| crystal | symmetry | system | theory | result |
|---|---|---|---|---|
| HfTiZr₂O₂ | P1, #1 | at 1.5 GPa | DFT-HSE06 | cell volume per atom 15 Å^3/atom |
| FeCoNi₂ | Pmm2, #25 | +0.75% shear strain between [001] and [100] | EAM (force field) | E_strain 0.223 meV atom⁻¹; shear stress τ 0.827 GPa |
| Y2SSe2 | R3m | - | rev-vdW-DF2 | formation energy -2.0 eV/atom |
| ScVTa₂O₈ | P2, #3 | - | DFT-PBEsol | cell volume per atom 11 Å^3/atom |